DFT results

| crystal | space group | case | theory | longest distance from Al to its first shell of neighbours [Å] | change in volume [%] |
|---|---|---|---|---|---|
| TaCoAl | #65 | pressurized to 1.5 GPa | DFT-PBEsol | 2.746 | -0.781 |
| Al4O5 | Cmcm | at 5 GPa | DFT-PBEsol | 1.939 | -3.679 |